Computed values

According to optB88-vdW//rev-vdW-DF2, the surface step cyclo[CH(SiI)CHCHCHCH]* → cyclo[CH(Si)CHCHCHCH]* + I* on the Ni-terminated δ-Ni2Si(100) surface, axes b < a < c (remark: the same calculation in rev-vdW-DF2 missed its lab check) has an activation energy from the adsorbed reactant of 0.12 eV.
According to optB88-vdW//rev-vdW-DF2, the loss of one Cl atom from adsorbed BHCl to the Rh(111) surface, leaving BH* and Cl* (remark: the same calculation in rev-vdW-DF2 missed its lab check) has an activation energy from the adsorbed reactant of 0.13 eV.
According to rev-vdW-DF2, the reaction MoO(Cp)* → MoO* + (Cp)* on Mo(110) (remark: this method missed its lab check) has an activation energy from the adsorbed reactant of 0.87 eV.
At the optB88-vdW//rev-vdW-DF2 level, the reaction Ti(N(CH3)2)Cl* → Ti(N(CH3)2)* + Cl* on N/Ti-terminated TiN(100) (remark: the same calculation in rev-vdW-DF2 missed its lab check) shows an activation energy from the adsorbed reactant of 1.58 eV.
At the RPBE//rev-vdW-DF2 level, the fragmentation of adsorbed Al(CH3)3 into Al(CH3)2 and CH3 adspecies on Al-terminated Al3Ta(110) (remark: the saddle is mainly another motion than the bond's breaking) shows an activation energy from the adsorbed reactant of 0.27 eV and a transition-state energy relative to the gas-phase reactant of 0.01 eV.
At the optB88-vdW//rev-vdW-DF2 level, HCN(ads) → CN(ads) + H(ads) on Si-terminated tetragonal WSi2(112) (remark: the same calculation in rev-vdW-DF2 missed its lab check; the surface itself rearranges) shows an activation energy from the adsorbed reactant of 1.33 eV.
According to RPBE//rev-vdW-DF2, the reaction Ru(CO)3* → Ru(CO)2* + CO* on Ru(10-11) (remark: a ligand is bound by another atom than usual; the barrier may be too low, as DFT didn't follow the whole path; an earlier saddle may be higher; the top lies below the separated reactants or products) has an activation energy from the adsorbed reactant of -0.14 eV.
According to rev-vdW-DF2, the fragmentation of surface-bound CH3NH2 into surface-bound CH3 and NH2 on the Si-terminated (021) plane of C49-type TiSi2 (a shortest, b longest) (remark: this method missed its lab check) has an activation energy from the adsorbed reactant of 1.47 eV and a transition-state energy relative to the gas-phase reactant of 0.46 eV.
According to r2SCAN+rVV10//rev-vdW-DF2, the reaction SiH3CH3* → SiH2CH3* + H* on Si-terminated tetragonal MoSi2(112) precovered with 14.5 F per nm² (1.24 nm² cell) (remark: the same calculation in rev-vdW-DF2 missed its lab check on clean surfaces' barriers; the surface itself rearranges; the layer has a lower arrangement that the search missed; the layer rearranges into a higher form than its reference, and a lower one may exist; may include a further rebuilding of the surface) has an activation energy from the adsorbed reactant of 0.78 eV and a transition-state energy relative to the separately adsorbed products of 0.88 eV.
According to r2SCAN+rVV10//rev-vdW-DF2, the reaction Ru(acac)(CO)2* → Ru(CO)2* + acac* on Al-terminated RuAl(100) (acac: acetylacetonate) (remark: the same calculation in rev-vdW-DF2 missed its lab check; an earlier saddle may be higher) has an activation energy from the adsorbed reactant of 0.44 eV.
At the r2SCAN+rVV10//rev-vdW-DF2 level, the loss of one H atom from adsorbed SiH3Cl to the Co/Si-terminated CoSi2(110) surface, leaving SiH2Cl* and H* (remark: the same calculation in rev-vdW-DF2 missed its lab check; it probably has a faster way to split; the saddle is mainly another motion than the bond's breaking) shows an activation energy from the adsorbed reactant of 0.08 eV and a transition-state energy relative to the gas-phase reactant of -0.43 eV.
According to rev-vdW-DF2, the loss of one H atom from adsorbed CH3CH2C to the Ni/Si-terminated NiSi(111) surface, leaving CH3CHC* and H* (remark: this method missed its lab check) has an activation energy from the adsorbed reactant of 0.73 eV.
According to RPBE//rev-vdW-DF2, the reaction Co(cyclo[C(CHCH3)CHCHCHCH])* → Co* + cyclo[C(CHCH3)CHCHCHCH]* on Al/Co-terminated CoAl(110) (remark: the program warned about an electronic state; the barrier may be far too high, as the path may not begin at the reactant's lowest pose) has an activation energy from the adsorbed reactant of 1.03 eV.
According to RPBE//rev-vdW-DF2, the reaction Al(CH3)(Cp)* → Al(Cp)* + CH3* on Al-terminated θ-CuAl2(001) (remark: a bond is so stretched that an adsorbate may be little more than its pieces; the barrier may be far too high, as the path may not begin at the reactant's lowest pose; the path may not begin at the reactant's pose) has an activation energy from the adsorbed reactant of 0.35 eV.
According to RPBE//rev-vdW-DF2, the dissociation of SiIOC(CH3)(CHC(CH3)(O))* into acac* and SiI* on Si-terminated NiSi2(111) (acac: acetylacetonate) has an activation energy from the adsorbed reactant of 0.97 eV.
At the RPBE//rev-vdW-DF2 level, the reaction SiCl3CH2CHCH2* → SiCl2CH2CHCH2* + Cl* on Si-terminated PtSi(011) (axes b < a < c) shows an activation energy from the adsorbed reactant of 1.15 eV and a transition-state energy relative to the gas-phase reactant of 0.41 eV.
At the optB88-vdW//rev-vdW-DF2 level, the loss of one H atom from adsorbed C2H6 to the Cu(111) surface, leaving C2H5* and H* (remark: the same calculation in rev-vdW-DF2 missed its lab check) shows an activation energy from the adsorbed reactant of 1.53 eV and a transition-state energy relative to the gas-phase reactant of 1.27 eV.
According to r2SCAN+rVV10//rev-vdW-DF2, the reaction OH* → H* + O* on N-terminated ε-TaN(10-11) (remark: the same calculation in rev-vdW-DF2 missed its lab check) has an activation energy from the adsorbed reactant of 0.75 eV.
At the r2SCAN+rVV10//rev-vdW-DF2 level, the reaction Al(N(CH3)2)Br2* → AlBr2* + N(CH3)2* on Al/Sc-terminated Al3Sc(111) (remark: the same calculation in rev-vdW-DF2 missed its lab check) shows an activation energy from the adsorbed reactant of 0.82 eV and a transition-state energy relative to the gas-phase reactant of -1.33 eV.
According to RPBE//rev-vdW-DF2, the reaction Ni(CH2CHCH2)(Cp)* → Ni(CH2CHCH2)* + (Cp)* on Al/Ni-terminated NiAl(110) precovered with 12.8 Al per nm² (0.94 nm² cell) (remark: DFT didn't follow the whole path) has an activation energy from the adsorbed reactant of 0.60 eV and a transition-state energy relative to the gas-phase reactant of 0.63 eV.
At the r2SCAN+rVV10//rev-vdW-DF2 level, the fragmentation of adsorbed CHCCHCHC into CCHCHC and CH adspecies on Si-terminated NbSi2(10-12) (remark: the same calculation in rev-vdW-DF2 missed its lab check; the saddle has no imaginary mode on a rigid slab; the barrier may be too low, as DFT didn't follow the whole path) shows an activation energy from the adsorbed reactant of 1.66 eV.
According to rev-vdW-DF2, the reaction MoO(HCl)N* → MoON* + HCl* on Mo/N-terminated β-Mo2N(001) (remark: this method missed its lab check) has an activation energy from the adsorbed reactant of 0.54 eV.
At the rev-vdW-DF2 level, Cl–Si bond cleavage in adsorbed SiCl on W(110), leaving Cl* and Si* (remark: this method missed its lab check; the saddle is mainly another motion than the bond's breaking) shows an activation energy from the adsorbed reactant of 0.40 eV.
According to optB88-vdW//rev-vdW-DF2, the reaction AlBrI3* → AlBrI2* + I* on Al-terminated Al3Ti(110) (remark: the same calculation in rev-vdW-DF2 missed its lab check) has an activation energy from the adsorbed reactant of 0.78 eV.
According to RPBE//rev-vdW-DF2, the reaction ring-C6* → chain-C6* on Al/Rh-terminated RhAl(110) (chain-C6: a chain of bare carbon atoms, ring-C6: a ring of bare carbon atoms) has an activation energy from the adsorbed reactant of 0.43 eV.
At the RPBE//rev-vdW-DF2 level, H loss from cyclo[CH2CH2CH2CH2CHCH]* to the surface, giving cyclo[CH2CH2CH2CHCHCH]* + H*, on Ir(211) shows an activation energy from the adsorbed reactant of 0.15 eV and a transition-state energy relative to the gas-phase reactant of -0.70 eV.
According to rev-vdW-DF2, the reaction CH2CH* → CH2C* + H* on Si-terminated ZrSi2(021) (axes c < a < b) (remark: this method missed its lab check) has an activation energy from the adsorbed reactant of 0.87 eV.
At the optB88-vdW//rev-vdW-DF2 level, the reaction CH3CCH* → CH2CCH* + H* on Ru/Si-terminated CsCl-type RuSi(110) (remark: the same calculation in rev-vdW-DF2 missed its lab check) shows an activation energy from the adsorbed reactant of 0.74 eV and a transition-state energy relative to the gas-phase reactant of -0.96 eV.
According to optB88-vdW//rev-vdW-DF2, the reaction AlCpCl2* → AlCl2* + (Cp)* on Al/Ir-terminated IrAl(110) (remark: the same calculation in rev-vdW-DF2 missed its lab check) has an activation energy from the adsorbed reactant of 0.81 eV and a transition-state energy relative to the gas-phase reactant of -2.11 eV.